DFT results

Task: estimate the r2SCAN result for Mg3 S8 Zn5 [Pm] (biaxially strained by +2% in the (100) plane).
Answer: lattice constant a 6.610 Å, lattice constant b 3.954 Å, lattice constant c 12.93 Å, density 3.224 g/cm³, mean distance to the nearest neighbour 2.368 Å and shortest distance from Zn to its first shell of neighbours 2.335 Å

Q: What does PBEsol give for C5 Mo1 Ti2 Zr2 [R3m] (biaxially strained by +1.5% in the (0001) plane)?
A: The lattice constant a is 3.193 Å, the lattice constant c is 38.21 Å, the density is 6.412 g/cm³, the mean distance to the nearest neighbour is 2.220 Å, the shortest distance from Ti to its first shell of neighbours is 2.199 Å and the longest distance from Ti to its first shell of neighbours is 2.214 Å.

Q: What does PW91 give for RuCoSi2 [P4/mmm] (at 3 GPa)?
A: The density of states within about 0.2 eV of the Fermi level is 0.480 states/eV per atom.

Q: What does PBE give for HgZnS2 [P3m1]?
A: The volume is 23.5 Å³/atom.